Simulation summary

crystal; system; theory; remark; proportion of the ionic dielectric response along c arising from the soft phonon
perovskite-phase BaTiO3 with 1 titanium substituted for barium and 1 barium vacancy for every 8 formula units; configuration: lowest-energy found, stress: none, space group: Pm, axes: pseudocubic (a ≤ b ≤ c); LDA; "the same calculation in r2SCAN+rVV10 missed its lab check; the cell is polar, so this may be a frozen ferroelectric's response"; 0.17